Calculated properties

1. tetragonal GaBP2(100) (P-4m2, #115), 12.3 Å film: PBE surface energy per unit area 0.82 J m⁻²
2. orthorhombic Ga2AlP3(100) (Imm2, #44), 7.7 Å film: LDA (remark: doubtful: it includes the strain energy of another functional's geometry) surface energy per unit area 1.01 J m⁻²
3. monoclinic TeSe(100) (C2, #5), 16.7 Å film: MS2 (remark: doubtful: it includes the strain energy of another functional's geometry) surface energy per unit area 0.44 J m⁻²
4. CuInF4 (C2/m), (100) surface, 6.9 Å film: PBE+U+D3(BJ) (remark: doubtful) surface energy per unit area 1.02 J m⁻²
5. rock-salt MgSe(001), 13.6 Å film: PBE (remark: doubtful: it includes the strain energy of another functional's geometry) surface energy per unit area 0.31 J m⁻²
6. rhombohedral AgLiCl2(10-10) (R-3m, #166), 6.5 Å film: PBE (remark: doubtful: it includes the strain energy of another functional's geometry) surface energy per unit area 0.21 J m⁻²
7. monoclinic ordered Ga0.6Al0.4P(010) (Cm, #8), 7.7 Å film: PBE (remark: doubtful: it includes the strain energy of another functional's geometry) surface energy per unit area 0.79 J m⁻²
8. orthorhombic ordered Ga0.5Al0.5(100) (Aem2, #39), 4.6 Å film: PBE surface energy per unit area 0.68 J m⁻²
9. orthorhombic In2GaAsSb2(010) (Imm2, #44), 20.2 Å film: PBE+D3 (remark: doubtful: it includes the strain energy of another functional's geometry) surface energy per unit area 0.54 J m⁻²
10. monoclinic AgPS3(010) (C2/m, #12), 13.5 Å film: PBEsol surface energy per unit area 0.25 J m⁻²
11. zinc-blende GaBi(110), 11.4 Å film: WC surface energy per unit area 0.44 J m⁻²
12. rock-salt ZnO(001), 4.3 Å film: PBEsol surface energy per unit area 0.74 J m⁻²
13. w-BN (P63mc), (11-20) surface, 5.1 Å film: PBEsol surface energy per unit area 2.48 J m⁻²
14. ZB InP(110), 6.2 Å film: revPBE (remark: doubtful: it includes the strain energy of another functional's geometry) surface energy per unit area 0.53 J m⁻²; vs expt.: surface energy 0.86 J/m² ((110) face, fracture surface energy)
15. orthorhombic PdNiSi2(010) (Pmn21, #31), 10.7 Å film: SevenNet-l3i5 (machine-learned potential) surface energy per unit area 1.27 J m⁻²
16. monoclinic ordered Zr0.5Ti0.5Si0.5Ge0.5(010) (P21/m, #11), 3.7 Å film: PET-MAD-S 1.6 (machine-learned potential) surface energy per unit area 1.72 J m⁻²